Task: estimate the HSE06-D3(BJ)//r2SCAN+rVV10 result for the reaction O-AlMeCl* + N2O → O-AlCl(OMe)* + N2 (oxidant's insertion; following O-H* + AlMe2Cl → O-AlMeCl* + CH4; the grafted Al is bonded to one O and one OH of the surface) on α-cristobalite SiO2(101) with 4.9 single silanols per nm² (1.63 nm² cell).
Answer: calculated band gap of the thin slab before the reaction step (surface states included) 6.39 eV, energy of the slab's highest occupied state with respect to vacuum prior to reaction -7.99 eV, slab LUMO energy relative to vacuum before the reaction step -1.60 eV, calculated band gap of the thin slab at the transition state (surface states included) 3.73 eV, calculated final-state band gap Eg of the thin slab (with surface states, without any gas-phase product) 6.73 eV and highest occupied level of the slab relative to the vacuum level after the reaction and removal of any gaseous product -8.26 eV

Task: estimate the HSE06-D3(BJ)//r2SCAN+rVV10 result for the etch step (*N)2(*NH)SiH + HF(g) + NH3(g) → (*N)2SiHF···*NH2 + NH3(g) (HF adding across the Si-N back bond (to *NH), with NH3 as the proton's relay) on β-Si3N4(0001) with 6.0 Si-H and 6.0 NH per 100 Å² (simulation cell of 1.50 nm²).
Answer: calculated initial thin-slab band gap including surface states 4.92 eV, energy of the highest occupied state of the initial slab, referenced to vacuum -5.74 eV, lowest unoccupied level of the slab relative to the vacuum level before reaction -0.82 eV, calculated thin-slab band gap including surface states at the transition state 4.89 eV, calculated electronic gap of the thin product slab (surface states included, no gas-phase products present) 4.98 eV and highest occupied energy level of the slab relative to vacuum after the reaction step and removal of any gaseous product -6.05 eV

Task: estimate the HSE06-D3(BJ)//r2SCAN+rVV10 result for the etch step (*Si)3Si(OCH3) + HF(g) → (*Si)2SiF(OCH3) + *SiH (HF breaking the Si-Si back bond) on H-covered Si(111) with one adatom bound to each topmost Si (simulation cell of 1.15 nm²) (remark: its k-points omit Γ, so the gap may be too wide).
Answer: calculated initial thin-slab band gap including surface states 1.84 eV, energy of the highest occupied state of the initial slab, referenced to vacuum -5.12 eV, lowest unoccupied level of the slab relative to the vacuum level before reaction -3.28 eV, calculated thin-slab band gap including surface states at the transition state 1.86 eV and calculated energy gap Eg of the thin slab with its surface states after reaction, before product desorption 1.91 eV

Task: estimate the HSE06-D3(BJ)//r2SCAN+rVV10 result for the etch step H(g) → H (on the site's neighbour Ge), with the surface's Ge-Ge parted (the first reaction of H• near the Ge-Ge back bond of (*Ge)(*Si)GeH2; once the site has reacted with 1 H2) on H-covered Si0.5Ge0.5(100) surface (2×1, 1 H on each dimer atom) (near the site: one Ge that starts bonded to Si at 2.39, Ge at 2.43, Ge at 2.44 and Ge at 2.45 Å, 1.22 nm² cell) (remark: its k-points omit Γ, so the gap may be too wide; one random arrangement of the alloy).
Answer: calculated initial thin-slab band gap including surface states 2.15 eV, energy of the highest occupied state of the initial slab, referenced to vacuum -5.27 eV, lowest unoccupied level of the slab relative to the vacuum level before reaction -3.12 eV and calculated energy gap Eg of the thin slab with its surface states after reaction, before product desorption 0.97 eV

Q: What does HSE06-D3(BJ)//r2SCAN+rVV10 give for the reaction O-H* + SiMe(OMe)3 → O-SiMe(OMe)2* + MeOH (first ligand exchange) on hydroxylated α-Al2O3(0001) (15.3 bridging OH nm⁻²) (in-plane supercell area of 1.37 nm²)?
A: The calculated band gap of the thin slab before the reaction step (surface states included) is 5.60 eV, the energy of the slab's highest occupied state with respect to vacuum prior to reaction is -6.36 eV, the slab LUMO energy relative to vacuum before the reaction step is -0.76 eV, the calculated final-state band gap Eg of the thin slab (with surface states, without any gas-phase product) is 5.51 eV, the highest occupied level of the slab relative to the vacuum level after the reaction and removal of any gaseous product is -6.17 eV and the vacuum-aligned lowest empty level of the slab after reaction and purge of any gaseous product is -0.65 eV.